Simulation summary

r2SCAN meta-GGA predicts that the 99Ru Mössbauer spectrum of Al4IrRuNi2 (R-3m, No. 166) has a Ru isomer shift relative to Ru metal of -0.28 mm/s, a quadrupole coupling eQV_zz at the Ru site of -0.11 mm/s, a zz component of the Ru electric-field-gradient tensor in its principal axis system of -1.37 ×10²¹ V/m² and an EFG asymmetry parameter η at the Ru site of 0.00.

r2SCAN meta-GGA gives Cs2(PF6)F2 (C2/m) a calculated energy band gap of 2.45 eV.

r2SCAN meta-GGA predicts that K2ZnCl2F2 (I4/mmm) has a shortest Zn–F bond length of 2.14 angstrom, a shortest Zn–Cl bond length of 2.37 angstrom and a shortest K–F bond length of 2.83 angstrom.

r2SCAN meta-GGA predicts that Sc4IrBi2 (I4/mcm) has a magnetic polarization J of 0.067 T and a spin polarization at the Fermi level of -89 %.